DFT results

Substitutional tungsten on the gallium site (WGa) in InGaZnO4 in P2/m (Ga and Zn ordered in rows, charge +2, spin 1/2, about Cs symmetry, nucleus: W with 5 O at 1.84 to 2.11 Å, part of the defect and with the most spin) was studied in HSE06 (remark: transition-metal guests' couplings missed their lab check; sensitive to the k-mesh; much of the isotropic part may be the PAW potential's error; the PAW potential made test molecules' isotropic parts too large; the orbital term is left out, and may be large; the isotropic part lacks core polarization; in a test radical the isotropic part was over 25% off the all-electron value), where its isotropic component of the ¹⁸³W hyperfine interaction equals -144 MHz.

Within HSE06, the zirconium-tungsten pair (ZrHf–WHf) in m-HfO2 (charge 0, spin 1, about C1 symmetry, nucleus: W with 7 O at 2.02 to 2.20 Å, part of the defect and with the most spin) (remark: transition-metal guests' couplings missed their lab check; much of the isotropic part may be the PAW potential's error; the PAW potential made test molecules' isotropic parts too large; the orbital term is left out, and may be large; the isotropic part lacks core polarization; in a test radical the isotropic part was over 25% off the all-electron value) is found to have an isotropic component of the ¹⁸³W hyperfine interaction of -179 MHz.

The hydrogen-tungsten pair (H_i–W_Hf) in ordered Hf0.5Zr0.5O2 in Pc (polar orthorhombic phase, Hf and Zr in alternate (001) planes, charge +1, spin 1, about C1 symmetry, nucleus: W with 7 O at 2.03 to 2.21 Å and 1 H at 2.41 Å, part of the defect and with the most spin) was studied in PBEsol on HSE06 geometries (remark: transition-metal guests' couplings missed their lab check; much of the isotropic part may be the PAW potential's error; the PAW potential made test molecules' isotropic parts too large; the orbital term is left out, and may be large; the isotropic part lacks core polarization), where its isotropic component of the ¹⁸³W hyperfine interaction equals -116 MHz.

Within DD-PBE0 on HSE06 geometries, substitutional tungsten on the zirconium site (WZr) in m-ZrO2 (charge +1, spin 1/2, about C1 symmetry, nucleus: W with 7 O at 1.91 to 2.24 Å, part of the defect and with the most spin) (remark: transition-metal guests' couplings missed their lab check; much of the isotropic part may be the PAW potential's error; the PAW potential made test molecules' isotropic parts too large; the orbital term is left out, and may be large; the isotropic part lacks core polarization) is found to have an isotropic component of the ¹⁸³W hyperfine interaction of -188 MHz.